Calculated properties

Q: What does r2SCAN give for monoclinic KNd(SO₄)₂ (#14)?
A: The compression modulus is 44 GPa.

Q: What does r2SCAN give for Sr3CaO4 (Pm-3m)?
A: The compression modulus is 98 GPa.

Task: estimate the r2SCAN result for MnRh2Ga4 (P4/mmm).
Answer: compression modulus 144 GPa

Task: estimate the r2SCAN result for double perovskite Ca₂ScSbO₆.
Answer: compression modulus 163 GPa

Q: What does r2SCAN give for monoclinic intermetallic La₄Pd₁₀In₂₁ (#12)?
A: The compression modulus is 87 GPa.

Task: estimate the r2SCAN result for monoclinic zirconium niobium carbide (ZrNb₅C₅) (#12).
Answer: compression modulus 259 GPa

Task: estimate the r2SCAN result for tetragonal titanium niobium germanide (Ti₄NbGe₃) (#140).
Answer: compression modulus 148 GPa

Task: estimate the r2SCAN+rVV10 result for monoclinic yttrium copper telluride (Y₆CuTe₅) (#12).
Answer: compression modulus 59 GPa